At the HSE06 level, CuGaSeTe [I2$_{1}$2$_{1}$2$_{1}$, orthorhombic] shows an atomic volume of 25 Å³/atom.
At the optB86b-vdW level, Zr$_{4}$CN [Cmmm, orthorhombic] (-2% isotropic strain within the (010) plane) shows a DOS within ~0.2 eV of E$_{F}$ of 0.623 states/eV per atom, a total energy per atom referenced to zero strain of 15.90 meV atom⁻¹ and an average in-plane normal stress (+ tensile, − compressive) of -7.808 GPa.
According to r²SCAN, Ca$_{3}$InPd$_{4}$ [Im$\bar{3}$m, cubic] has a DOS within ~0.4 eV of E$_{F}$ of 0.366 states/eV per atom, a maximum zone-centre vibrational frequency of the computational cell of 236.4 cm-1 and a mixing energy relative to CaPd and InPd in the Pm$\bar{3}$m structure of -34.72 meV atom⁻¹.
According to rVV10, fluorine [R$\bar{3}$m, rhombohedral] (under 1 GPa pressure) has a frequency of the lowest Γ-point optical mode (negative values denote imaginary frequencies) of 64.79 cm-1.
According to GGA-PBEsol, Sr$_{2}$ZnCd$_{3}$Ge$_{2}$Si$_{2}$ [C2, monoclinic] has a DOS within ~0.4 eV of E$_{F}$ of 0.293 states/eV per atom and a maximum zone-centre vibrational frequency of the computational cell of 332.4 cm-1.
At the r2SCAN+D3(BJ) level, ZnTl$_{2}$Se$_{4}$ [I$\bar{4}$, tetragonal] shows a hole eff. mass (directional harmonic avg.) of 0.181 m0.
According to r²SCAN, Ba2P2O7 [C2/m] has an avg. NN distance at the Ba site (6 neighbors) of 2.683 Å.
According to HSE06, ordered ScSi$_{0.5}$Ge$_{0.5}$ [Amm2, orthorhombic] (sheared by +2.25% between the [010] and [001] axes) has a DOS within ~0.2 eV of E$_{F}$ of 0.392 states/eV per atom, a Fermi velocity averaged over the Fermi surface of 5.716 10⁵ m/s, a total energy per atom referenced to zero strain of 1.686 meV atom⁻¹ and a σ$_{shear}$ of 1.322 GPa.
At the vdW-DF-cx level, SeF4 [P21] (remark: doubtful: it relaxed to a cell whose proportions differ from the given one's by over 8%) shows an atomic volume of 14 Å³/atom.
At the r²SCAN level, FrK$_{2}$F$_{3}$ [P$\bar{3}$m1, trigonal] (under uniaxial strain of +2.4% in the [0001] direction, other dimensions fixed) shows a total (electronic + ionic) dielectric constant of 8.
According to r2SCAN+D3(BJ), CdAlSbSe [R3m, rhombohedral] has a calculated direct gap E$_{g}$,dir of 0.899 eV.
According to r²SCAN, ordered Mg$_{0.5}$Cd$_{0.5}$O [R$\bar{3}$m, rhombohedral] (+1% isotropic strain within the (0001) plane) has a (0001) out-of-plane strain of -0.672 %.